At the r2SCAN with HSE06 band edges level, substitutional vanadium on the calcium site in alpha-CaF2 (remark: a charge may not be stable; this method missed its lab check) shows a lower end of the stable charge-state range of -3 e.
At the DD-RSH-CAM level, the Ni_i defect in B20 RuSi (remark: a lower state may be missing; a charge may not be stable; a further charge may be stable; this method missed its lab check) shows a lower end of the stable charge-state range of -2 e.
At the r2SCAN with HSE06 band edges level, the Ir_Al defect in CuAu-ordered AlGaAs2 (P-4m2) (alloy with ordered site occupancies) (remark: a charge may not be stable) shows a lower end of the stable charge-state range of -2 e.
According to r2SCAN+rVV10 with HSE06 band edges, the N_Sb defect in cubic GaSb (remark: a charge may not be stable; a further charge may be stable) has a lower end of the stable charge-state range of -2 e.
At the r2SCAN with HSE06 band edges level, the Mn_i defect in wurtzite GaN (remark: a lower state may be missing) shows a lower end of the stable charge-state range of 0.00 e.
According to HSE06, B on N's site in beta-Si3N4 (P63/m) (on the 2c site with 3 Si neighbours at a mean 1.73 Å) has a lower end of the stable charge-state range of -2 e.
At the r2SCAN+rVV10 with HSE06 band edges level, the Sb_W defect in 2H-WS2 (remark: a charge may not be stable; this method missed its lab check) shows a lower end of the stable charge-state range of -2 e.
At the r2SCAN+rVV10 with HSE06 band edges level, interstitial Si in AlSb (F-43m) (remark: a lower state may be missing; a charge may not be stable; a further charge may be stable) shows a lower end of the stable charge-state range of -2 e.
According to DD-RSH-CAM, the Li_C defect in 3C-SiC (F-43m) (remark: a further charge may be stable; a charge may not be stable) has a lower end of the stable charge-state range of -1 e.
According to HSE06, the As_i defect in ZrHfO4 (P21) (alloy with ordered site occupancies) (remark: a lower state may be missing; the guest may have taken a host atom's site; this method missed its lab check) has a lower end of the stable charge-state range of -3 e.
At the r2SCAN+rVV10 with HSE06 band edges level, the B_Te defect in rhombohedral Bi2Te3 (at the 6c lattice site, which has 3 bismuth and 2 tellurium atoms as neighbours (mean distance 3.36 Å)) (remark: a further charge may be stable; a charge may not be stable; this method missed its lab check) shows a lower end of the stable charge-state range of -2 e.
At the DD-RSH-CAM level, the Au_i defect in ferroelectric orthorhombic HfO2 (remark: a lower state may be missing; the carriers may be the host's own; a further charge may be stable; this method missed its lab check) shows a lower end of the stable charge-state range of -1 e.
At the DD-RSH-CAM level, Ru on In's site in zinc-blende InP (F-43m) (remark: a charge may not be stable) shows a lower end of the stable charge-state range of -1 e.
At the r2SCAN with HSE06 band edges level, the Ru_Y defect in Al3YN4 (Cm) (alloy with ordered site occupancies) (remark: a charge may not be stable) shows a lower end of the stable charge-state range of -2 e.
At the DD-RSH-CAM level, the In_Be defect in wurtzite BeO (P63mc) (remark: a charge may not be stable; a further charge may be stable; this method missed its lab check) shows a lower end of the stable charge-state range of -5 e.
At the r2SCAN+rVV10 with HSE06 band edges level, the Ti_i defect in 3R-MoS2 (remark: a lower state may be missing; a charge may not be stable) shows a lower end of the stable charge-state range of 0.00 e.